PBEsol gives Ga2NP (R-3m) (on the lattice of Al2NP) an average DOS within approximately ±0.2 eV of the Fermi level of 0.249 states/eV per atom and a Fermi velocity averaged over the Fermi surface of 9.196 10⁵ m/s.
LDA predicts that palladium (-2% biaxial strain in the (001) plane) has an average DOS within approximately ±0.2 eV of the Fermi level of 2.070 states/eV per atom and a Fermi velocity averaged over the Fermi surface of 3.057 10⁵ m/s.